Computed values

crystal, space group, functional, result
Rb2TeS4, C2/m, r2SCAN+rVV10, electron density of states mass 1.5 m_e; effective density of conduction states at 300 K 4.7e+19 per cm³; distance to the next conduction band 0.21 eV; hole mass 1.1 m_e; hole density of states mass 4.6 m_e; effective density of valence states at 300 K 2.5e+20 per cm³
Ba2Ag2SbAs, P-6m2, r2SCAN+rVV10, electron density of states mass 0.098 m_e; effective density of conduction states at 300 K 7.7e+17 per cm³; distance to the next conduction band 0.64 eV; hole mass 0.18 m_e; hole density of states mass 0.36 m_e; effective density of valence states at 300 K 5.3e+18 per cm³
BaHo2CuO5, Pnma, r2SCAN meta-GGA, electron density of states mass 12 m_e; effective density of conduction states at 300 K 1e+21 per cm³; distance to the next conduction band of its spin 0.00 eV; hole mass 16 m_e; hole density of states mass 13 m_e; effective density of valence states at 300 K 1.2e+21 per cm³
MgInMoO4, Imma, r2SCAN+U, electron density of states mass 0.35 m_e; effective density of conduction states at 300 K 5.3e+18 per cm³; distance to the next conduction band of its spin 1.72 eV; hole mass 5.5 m_e; hole density of states mass 16 m_e; effective density of valence states at 300 K 1.7e+21 per cm³
C5H9N2O8Yb, C2221, r2SCAN+rVV10, electron density of states mass 16 m_e; effective density of conduction states at 300 K 1.5e+21 per cm³; distance to the next conduction band of its spin 0.00 eV; distance to the conduction bottom of the other spin 3.70 eV; hole density of states mass 17 m_e; effective density of valence states at 300 K 1.8e+21 per cm³
CaIrTeO6, P-31c, r2SCAN meta-GGA, electron density of states mass 12 m_e; effective density of conduction states at 300 K 1e+21 per cm³; distance to the next conduction band of its spin 2.01 eV; hole mass 3.5 m_e; hole density of states mass 9.6 m_e; effective density of valence states at 300 K 7.4e+20 per cm³
Li2Tl2USe4, C2/m, r2SCAN+rVV10, electron density of states mass 3.6 m_e; effective density of conduction states at 300 K 1.7e+20 per cm³; distance to the next conduction band of its spin 0.15 eV; distance to the conduction bottom of the other spin 0.83 eV; hole mass 2.9 m_e; hole density of states mass 4.6 m_e
C7H9LiO9S, P-1, r2SCAN+rVV10, electron density of states mass 7.4 m_e; effective density of conduction states at 300 K 5.1e+20 per cm³; distance to the next conduction band 0.18 eV; hole mass 5.6 m_e; hole density of states mass 6.5 m_e; effective density of valence states at 300 K 4.1e+20 per cm³
PbICl, Pnma, r2SCAN+rVV10, electron density of states mass 1.4 m_e; effective density of conduction states at 300 K 4.1e+19 per cm³; distance to the next conduction band 0.00 eV; hole mass 1.7 m_e; hole density of states mass 4.0 m_e; effective density of valence states at 300 K 2e+20 per cm³
Ca5As3H, P63/mcm, r2SCAN meta-GGA, electron density of states mass 3.1 m_e; effective density of conduction states at 300 K 1.3e+20 per cm³; distance to the next conduction band 0.00 eV; hole mass 0.24 m_e; hole density of states mass 0.24 m_e; effective density of valence states at 300 K 3e+18 per cm³
Na4ScSbO6, C2, r2SCAN meta-GGA, electron density of states mass 0.49 m_e; effective density of conduction states at 300 K 8.6e+18 per cm³; distance to the next conduction band 2.12 eV; hole mass 6.6 m_e; hole density of states mass 14 m_e; effective density of valence states at 300 K 1.3e+21 per cm³
LiSrAcS3, P21/m, r2SCAN+rVV10, electron density of states mass 0.60 m_e; effective density of conduction states at 300 K 1.2e+19 per cm³; distance to the next conduction band 0.65 eV; hole mass 2.5 m_e; hole density of states mass 5.5 m_e; effective density of valence states at 300 K 3.3e+20 per cm³
BiAl2BO6, C2/c, r2SCAN meta-GGA, electron density of states mass 3.2 m_e; effective density of conduction states at 300 K 1.4e+20 per cm³; distance to the next conduction band 0.79 eV; hole mass 2.4 m_e; hole density of states mass 4.1 m_e; effective density of valence states at 300 K 2.1e+20 per cm³
CsLi3Cl4, Cmcm, r2SCAN meta-GGA, electron density of states mass 0.51 m_e; effective density of conduction states at 300 K 9.2e+18 per cm³; distance to the next conduction band 0.11 eV; hole mass 1.8 m_e; hole density of states mass 2.4 m_e; effective density of valence states at 300 K 9.3e+19 per cm³
Ag2SnTe3, Cmc21, r2SCAN+rVV10, electron density of states mass 0.061 m_e; effective density of conduction states at 300 K 3.8e+17 per cm³; distance to the next conduction band 0.45 eV; hole mass 0.89 m_e; hole density of states mass 1.2 m_e; effective density of valence states at 300 K 3.2e+19 per cm³
KFe2VCl8, P-1, r2SCAN+U+rVV10, electron density of states mass 10 m_e; effective density of conduction states at 300 K 8.2e+20 per cm³; distance to the next conduction band of its spin 1.24 eV; hole mass 30 m_e; hole density of states mass 12 m_e; effective density of valence states at 300 K 9.8e+20 per cm³
C5H18N2O21Se6V3, P1, r2SCAN+U+rVV10, electron density of states mass 10 m_e; effective density of conduction states at 300 K 8.5e+20 per cm³; distance to the next conduction band of its spin 0.02 eV; distance to the conduction bottom of the other spin 0.64 eV; hole mass 42 m_e; hole density of states mass 9.3 m_e
Ba2ThPoO6, R-3, r2SCAN meta-GGA, electron density of states mass 2.5 m_e; effective density of conduction states at 300 K 9.8e+19 per cm³; distance to the next conduction band 0.26 eV; hole mass 0.65 m_e; hole density of states mass 1.3 m_e; effective density of valence states at 300 K 3.7e+19 per cm³
Rb2Nd2HfS6, C2/m, r2SCAN+rVV10, electron density of states mass 0.94 m_e; effective density of conduction states at 300 K 2.3e+19 per cm³; distance to the next conduction band 0.25 eV; hole mass 1.0 m_e; hole density of states mass 1.9 m_e; effective density of valence states at 300 K 6.7e+19 per cm³
CsAg2YBr6, R3, r2SCAN+rVV10, electron density of states mass 0.34 m_e; effective density of conduction states at 300 K 5e+18 per cm³; distance to the next conduction band 0.95 eV; hole mass 1.3 m_e; hole density of states mass 4.2 m_e; effective density of valence states at 300 K 2.1e+20 per cm³
C10H12Cl2CuN4O2, P-1, r2SCAN+rVV10, electron density of states mass 8.6 m_e; effective density of conduction states at 300 K 6.3e+20 per cm³; distance to the next conduction band of its spin 0.05 eV; hole mass 13 m_e; hole density of states mass 11 m_e; effective density of valence states at 300 K 8.8e+20 per cm³
Er2SiAt2, P-3m1, r2SCAN+rVV10, electron density of states mass 1.2 m_e; effective density of conduction states at 300 K 3.2e+19 per cm³; distance to the next conduction band 2.67 eV; hole mass 0.69 m_e; hole density of states mass 1.4 m_e; effective density of valence states at 300 K 4.1e+19 per cm³
FrAs2, C2/m, r2SCAN+rVV10, electron density of states mass 0.35 m_e; effective density of conduction states at 300 K 5.1e+18 per cm³; distance to the next conduction band 0.34 eV; hole mass 0.87 m_e; hole density of states mass 1.5 m_e; effective density of valence states at 300 K 4.7e+19 per cm³
Mg2SiO4, Cmc21, r2SCAN meta-GGA, electron density of states mass 0.39 m_e; effective density of conduction states at 300 K 6.1e+18 per cm³; distance to the next conduction band 1.63 eV; hole mass 2.1 m_e; hole density of states mass 5.9 m_e; effective density of valence states at 300 K 3.6e+20 per cm³